DFT results

r2SCAN with HSE06's shift predicts that amorphous 43.8Ta2O5–46.2SiO2–10Al2O3 (mol%) (remark: a learned potential made the glass) has a calculated Tauc gap of 4.971 eV and a refractive index at 633 nm of 1.819.